First-principles data

Formula & Symmetry & Functional & Average volume per atom [Å³/atom] \\
\hline
KTi3Bi5 & #191 & r²SCAN+rVV10 & 29.2 \\